{"compound": "interstitial hydrogen close to the interface of m-HfO2(001) with amorphous SiO2", "system": "3.4 Å deep in the amorphous SiO2 measured from interface #2, number of bonds: 1 to O for charge +1 e, 1 to Si for charge -1 e", "method": "DFT-r2SCAN", "remark": "one site in one model; one charge is only metastable; its depth differs with its charge; the same calculation in HSE06 missed its lab check", "Fermi level above the monoclinic HfO2 VBM at which charge states +1 and 0 have equal formation energy [eV]": 4.66}
{"compound": "the gas-phase ion-pair formation e⁻ + AlMe2(NEtMe) → AlMe2⁻ + NEtMe⁺ (rearranged) + e⁻", "method": "B2GP-PLYP-D3(BJ)//ωB97X-D3(BJ)", "remark": "not checked against measurements", "minimum energy thermochemically required for the reaction at 0 K [eV]": 8.41}
{"compound": "amorphous In-Zn-O with In:Zn = 1:3", "system": "O atom (of a hydroxyl; neighbours Zn at 1.96 Å (which has 4 O), Zn at 2.10 Å (5 O), Zn at 2.13 Å (4 O); H at 0.981 Å; 0.98 Å from the defect) at interstitial H (charge +1; as a hydroxyl; nearest metals Zn at 2.5 Å, Zn at 2.5 Å, Zn at 2.6 Å, Zn at 2.6 Å and Zn at 2.6 Å), 1 eV broadening applied, energy calibrant: measured ZnO peak", "method": "LAK with a full core hole on r2SCAN geometries", "remark": "not checked against measurements; a learned potential made the glass; includes a lasting rearrangement of the glass", "cross section at the 1st of 2 maxima in the O K-edge NEXAFS spectrum [Mb]": 1.21, "absolute height of the 2nd of 2 peaks in the oxygen K-edge absorption spectrum [Mb]": 0.48}
{"compound": "gas-phase dissociation AlH2(vinyl)⁻ → AlH(vinyl) + H⁻", "method": "ωB97M-V//ωB97X-D3(BJ)", "remark": "not checked against measurements", "ΔE of dissociation at 0 K [eV]": 3.13}
{"compound": "Co", "space_group": "P63/mmc", "system": "suspended (11-20)-oriented film, 0.74 nm in thickness,, 6 monolayers", "method": "RPBE on rescaled PBEsol geometries", "remark": "this method missed its lab check on elements' work functions", "workfunction ϕ [eV]": 4.17}
{"compound": "TiO2 in the rutile structure with Ga on 2 of the Ti sites and 1 O site left vacant in 8 formula units", "system": "(110) film, biaxial strain η = -2%, minimum-energy configuration among those sampled, Cm space group, ideal rutile coordinates with a ≤ b, single domain, strain-clamped, at 0 K", "method": "r2SCAN+rVV10 with PBEsol's Born charges and ε∞", "remark": "this method missed its lab check; for one orientation of the dopants; undoped rutile TiO2 comes out much too soft", "lowest principal static k-value": 34.2, "middle principal value of the diagonalised static permittivity tensor": 38.3, "largest principal static dielectric constant": 123}
{"compound": "Al(NMe2)3 adsorbed on hydroxylated anatase TiO2(001), with 4.7 terminal OH per nm²", "system": "molecular adsorbate, areal density 0.78 nm⁻²", "method": "r2SCAN+rVV10", "remark": "not checked against measurements; the real surface's reconstruction is left out; counts from the monomer, though the vapour can be largely dimers; at best metastable, as a reacted form is lower in r2SCAN+rVV10", "adsorption energy (negative if bound) [eV]": -2.14}
{"compound": "saddle point for the gas-phase Al(C2H5)3 + N2H4 → Al(NH2NH)(C2H5)2 + C2H6 protonolysis reaction", "system": "singlet reaction channel", "method": "ωB97X-D3(BJ)", "incipient H–C bond distance [Å]": 1.44, "Mayer bond order of the forming H-C bond": 0.39}